{"compound": "NbCu2", "space_group": "P6/mmm", "method": "BLYP", "elastic stiffness coefficient c13 [GPa]": 79.38, "elastic stiffness coefficient c33 [GPa]": 329.5, "elastic stiffness coefficient c44 [GPa]": 47.46, "Voigt-Reuss-Hill Poisson ratio ν_VRH": 0.298, "aggregate compressional wave velocity V_P [km/s]": 5.381, "transverse wave speed c_T in a polycrystalline solid [km/s]": 2.885}
{"compound": "KIrTe2", "space_group": "P-3m1, No. 164", "method": "DFT (r2SCAN)", "elastic stiffness coefficient c13 [GPa]": 27.40, "elastic stiffness coefficient c33 [GPa]": 63.10, "elastic stiffness coefficient c44 [GPa]": 25.00, "Voigt-Reuss-Hill Poisson ratio ν_VRH": 0.252, "aggregate compressional wave velocity V_P [km/s]": 3.574, "transverse wave speed c_T in a polycrystalline solid [km/s]": 2.058}
{"compound": "K2GaH5", "space_group": "P4/mmm, No. 123", "method": "DFT-PBEsol", "elastic stiffness coefficient c13 [GPa]": 11.91, "elastic stiffness coefficient c33 [GPa]": 69.92, "elastic stiffness coefficient c44 [GPa]": 16.27, "Voigt-Reuss-Hill Poisson ratio ν_VRH": 0.214, "aggregate compressional wave velocity V_P [km/s]": 4.447, "transverse wave speed c_T in a polycrystalline solid [km/s]": 2.682}
{"compound": "Al7PSb6", "space_group": "I-4m2", "method": "DFT-PBEsol", "elastic stiffness coefficient c13 [GPa]": 43.23, "elastic stiffness coefficient c33 [GPa]": 83.15, "elastic stiffness coefficient c44 [GPa]": 38.19, "Voigt-Reuss-Hill Poisson ratio ν_VRH": 0.276, "H_V (empirical estimate) [GPa]": 4.561, "aggregate compressional wave velocity V_P [km/s]": 4.912}
{"compound": "ZnGeSe", "space_group": "P3m1, No. 156", "method": "DFT-PBEsol", "elastic stiffness coefficient c13 [GPa]": 54.10, "elastic stiffness coefficient c33 [GPa]": 112.4, "elastic stiffness coefficient c44 [GPa]": 42.97, "Voigt-Reuss-Hill Poisson ratio ν_VRH": 0.287, "aggregate compressional wave velocity V_P [km/s]": 4.193, "transverse wave speed c_T in a polycrystalline solid [km/s]": 2.292}
{"compound": "LiLuS2", "space_group": "R-3m, No. 166", "method": "DFT-PBEsol", "elastic stiffness coefficient c13 [GPa]": 24.71, "elastic stiffness coefficient c33 [GPa]": 84.29, "elastic stiffness coefficient c44 [GPa]": 26.76, "Voigt-Reuss-Hill Poisson ratio ν_VRH": 0.229, "aggregate compressional wave velocity V_P [km/s]": 4.347, "transverse wave speed c_T in a polycrystalline solid [km/s]": 2.578}
{"compound": "1T-Sc2CCl2", "space_group": "P-3m1, No. 164", "method": "rev-vdW-DF2", "elastic stiffness coefficient c13 [GPa]": 11.19, "elastic stiffness coefficient c33 [GPa]": 48.23, "elastic stiffness coefficient c44 [GPa]": 7.61, "Voigt-Reuss-Hill Poisson ratio ν_VRH": 0.265}
{"compound": "GaCu2Ag", "space_group": "P4/mmm, No. 123", "system": "at the lattice parameters of AuCu2Ag", "method": "DFT (r2SCAN)", "elastic stiffness coefficient c13 [GPa]": 95.62, "elastic stiffness coefficient c33 [GPa]": 101.8, "elastic stiffness coefficient c44 [GPa]": 58.54, "Voigt-Reuss-Hill Poisson ratio ν_VRH": 0.385, "aggregate compressional wave velocity V_P [km/s]": 3.863, "transverse wave speed c_T in a polycrystalline solid [km/s]": 1.672}
{"compound": "RbPbP", "space_group": "P6_3mc, No. 186", "method": "DFT-PBEsol", "elastic stiffness coefficient c13 [GPa]": 14.27, "elastic stiffness coefficient c33 [GPa]": 34.96, "elastic stiffness coefficient c44 [GPa]": 13.80, "Voigt-Reuss-Hill Poisson ratio ν_VRH": 0.252, "aggregate compressional wave velocity V_P [km/s]": 2.822, "transverse wave speed c_T in a polycrystalline solid [km/s]": 1.624}
{"compound": "Sr2SH2", "space_group": "P-3m1, No. 164", "method": "DFT-PBEsol", "elastic stiffness coefficient c13 [GPa]": 29.25, "elastic stiffness coefficient c33 [GPa]": 82.02, "elastic stiffness coefficient c44 [GPa]": 31.93, "median ħω of optical transitions [eV]": 6.357, "Voigt-Reuss-Hill Poisson ratio ν_VRH": 0.238, "aggregate compressional wave velocity V_P [km/s]": 4.941}
{"compound": "TaWCo9Cu", "space_group": "R3m, No. 160", "method": "DFT (r2SCAN)", "elastic stiffness coefficient c13 [GPa]": 135.0, "elastic stiffness coefficient c33 [GPa]": 401.2, "elastic stiffness coefficient c44 [GPa]": 89.93, "largest atomic spin magnetic moment [Bohr magnetons]": 1.628, "Voigt-Reuss-Hill Poisson ratio ν_VRH": 0.321, "aggregate compressional wave velocity V_P [km/s]": 5.588}
{"compound": "Mg5CrNi2O8", "space_group": "P4/mmm, No. 123", "method": "DFT (r2SCAN)", "elastic stiffness coefficient c13 [GPa]": 109.4, "elastic stiffness coefficient c33 [GPa]": 346.6, "elastic stiffness coefficient c44 [GPa]": 119.2, "Voigt-Reuss-Hill Poisson ratio ν_VRH": 0.261, "aggregate compressional wave velocity V_P [km/s]": 8.276, "transverse wave speed c_T in a polycrystalline solid [km/s]": 4.710}
{"compound": "Pd5Ni", "space_group": "P-62m, No. 189", "method": "DFT-PBEsol", "elastic stiffness coefficient c13 [GPa]": 148.9, "elastic stiffness coefficient c33 [GPa]": 302.9, "elastic stiffness coefficient c44 [GPa]": 37.59, "largest atomic spin magnetic moment [Bohr magnetons]": 0.975, "Voigt-Reuss-Hill Poisson ratio ν_VRH": 0.376, "aggregate compressional wave velocity V_P [km/s]": 4.861}
{"compound": "Fe4Ga3Ge", "space_group": "P4/mmm, No. 123", "method": "DFT-PBEsol", "elastic stiffness coefficient c13 [GPa]": 154.2, "elastic stiffness coefficient c33 [GPa]": 285.1, "elastic stiffness coefficient c44 [GPa]": 115.5, "largest atomic spin magnetic moment [Bohr magnetons]": 0.729, "Voigt-Reuss-Hill Poisson ratio ν_VRH": 0.297, "aggregate compressional wave velocity V_P [km/s]": 5.989}
{"compound": "InAlPAs", "space_group": "P3m1", "method": "DFT (r2SCAN)", "elastic stiffness coefficient c13 [GPa]": 36.23, "elastic stiffness coefficient c33 [GPa]": 151.4, "elastic stiffness coefficient c44 [GPa]": 30.76, "Voigt-Reuss-Hill Poisson ratio ν_VRH": 0.276, "H_V (empirical estimate) [GPa]": 5.657, "aggregate compressional wave velocity V_P [km/s]": 5.343}
{"compound": "MgAt2", "space_group": "I-42d, No. 122", "method": "DFT-PBEsol", "elastic stiffness coefficient c13 [GPa]": 7.87, "elastic stiffness coefficient c33 [GPa]": 12.18, "elastic stiffness coefficient c44 [GPa]": 7.54, "Voigt-Reuss-Hill Poisson ratio ν_VRH": 0.281, "aggregate compressional wave velocity V_P [km/s]": 1.535, "transverse wave speed c_T in a polycrystalline solid [km/s]": 0.847}
{"compound": "AuSi", "space_group": "P6_3/mmc, No. 194", "method": "optB88-vdW", "elastic stiffness coefficient c13 [GPa]": 72.29, "elastic stiffness coefficient c33 [GPa]": 186.5, "elastic stiffness coefficient c44 [GPa]": 5.84, "Voigt-Reuss-Hill Poisson ratio ν_VRH": 0.428, "aggregate compressional wave velocity V_P [km/s]": 3.457, "transverse wave speed c_T in a polycrystalline solid [km/s]": 1.228}
{"compound": "In6GaP7", "space_group": "R3, No. 146", "method": "DFT (r2SCAN)", "elastic stiffness coefficient c13 [GPa]": 38.15, "elastic stiffness coefficient c33 [GPa]": 136.1, "elastic stiffness coefficient c44 [GPa]": 32.41, "Voigt-Reuss-Hill Poisson ratio ν_VRH": 0.278, "H_V (empirical estimate) [GPa]": 5.562, "aggregate compressional wave velocity V_P [km/s]": 5.075}
{"compound": "TlLiZnS2", "space_group": "I-4m2", "method": "DFT-PBEsol", "elastic stiffness coefficient c13 [GPa]": 25.70, "elastic stiffness coefficient c33 [GPa]": 56.54, "elastic stiffness coefficient c44 [GPa]": 10.81, "aggregate compressional wave velocity V_P [km/s]": 3.342, "transverse wave speed c_T in a polycrystalline solid [km/s]": 1.744}
{"compound": "CrPtAl", "space_group": "P6_3/mmc, No. 194", "method": "DFT-PBEsol", "remark": "not the ground state", "elastic stiffness coefficient c13 [GPa]": 71.38, "elastic stiffness coefficient c33 [GPa]": 158.7, "elastic stiffness coefficient c44 [GPa]": 31.32, "largest atomic spin magnetic moment [Bohr magnetons]": 2.846, "Voigt-Reuss-Hill Poisson ratio ν_VRH": 0.333, "aggregate compressional wave velocity V_P [km/s]": 4.466}
{"compound": "InAl4Sb2As3", "space_group": "I-4m2", "method": "DFT (r2SCAN)", "elastic stiffness coefficient c13 [GPa]": 46.44, "elastic stiffness coefficient c33 [GPa]": 95.79, "elastic stiffness coefficient c44 [GPa]": 46.02, "Voigt-Reuss-Hill Poisson ratio ν_VRH": 0.260, "H_V (empirical estimate) [GPa]": 5.438, "aggregate compressional wave velocity V_P [km/s]": 5.062}
{"compound": "BaSc2Al2O7", "space_group": "P63/m", "system": "at 4.5 GPa", "method": "DFT (r2SCAN)", "elastic stiffness coefficient c13 [GPa]": 95.94, "elastic stiffness coefficient c33 [GPa]": 298.3, "elastic stiffness coefficient c44 [GPa]": 67.91, "Voigt-Reuss-Hill Poisson ratio ν_VRH": 0.305, "aggregate compressional wave velocity V_P [km/s]": 7.859, "transverse wave speed c_T in a polycrystalline solid [km/s]": 4.163}
{"compound": "Cd4MgSTe4", "space_group": "R3m, No. 160", "method": "DFT-PBEsol", "elastic stiffness coefficient c13 [GPa]": 29.57, "elastic stiffness coefficient c33 [GPa]": 69.98, "elastic stiffness coefficient c44 [GPa]": 11.61, "Voigt-Reuss-Hill Poisson ratio ν_VRH": 0.354, "aggregate compressional wave velocity V_P [km/s]": 3.391, "transverse wave speed c_T in a polycrystalline solid [km/s]": 1.612}
{"compound": "Ba2BiAsO6", "space_group": "R-3, No. 148", "system": "at the lattice parameters of Ba2BiSbO6", "method": "DFT (r2SCAN)", "remark": "doubtful", "elastic stiffness coefficient c13 [GPa]": 62.65, "elastic stiffness coefficient c33 [GPa]": 165.0, "elastic stiffness coefficient c44 [GPa]": 53.86, "Voigt-Reuss-Hill Poisson ratio ν_VRH": 0.273, "aggregate compressional wave velocity V_P [km/s]": 4.821, "transverse wave speed c_T in a polycrystalline solid [km/s]": 2.695}